{"compound": "amorphous InGaZnO4 (cooled at 270 K/ps)", "system": "O atom (bonded to 1 In and 3 Zn at 1.97 to 2.15 Å) (the lower in coupling of 2 such), defect-free, quenched sample 1", "method": "r2SCAN", "remark": "such values missed their lab check; a learned potential made the glass", "nuclear quadrupole coupling constant C_Q of ¹⁷O [MHz]": -1.35, "η (EFG)": 0.86}